First-principles data

## cubic Y₂O₃ (space group Ia-3), native O interstitial next to substitutional Hf on the Y site, lowest-energy configuration for each charge state
HSE06 results
remark: not checked against measurements
relaxation volume for q = -1, E_F at the VBM: 0.3 Å3
relaxation volume in charge state -1 with the Fermi level at the conduction band minimum: -4.3 Å3
(dE_f/dε_∥)_min over orientations, (001) biaxial strain, tension positive, q = -1, E_F = E_VBM: -8 meV/%
biaxial strain coefficient of the defect formation energy ((001) plane, tensile positive), highest value over all orientations, charge state -1, Fermi energy at the valence-band edge: 0 meV/%
strain derivative of the defect formation energy for uniaxial stress along [110] (tensile strain positive), charge state -1, E_F at the VBM, minimum over defect orientations: -25 meV/%
upper limit over orientations of the formation energy vs. tensile strain slope, uniaxial stress along [110], charge -1, Fermi energy at the valence band edge: 25 meV/%

## S substituted for Mo at the coincidence interface of tetragonal MoSi₂(110) and the TiN(001) surface, Γ = 1/1.06 atoms/nm², 6:12 interface supercell, twisted by 1.7°, TiN lattice strained 2.7% and -3.8%
r²SCAN results
remark: not checked against measurements; an idealized interface, with no sites tried inside the TiN
free-surface segregation energy from a substitutional site in bulk MoSi₂ (negative if bound), solute on the MoSi₂ fracture surface: -5.95 eV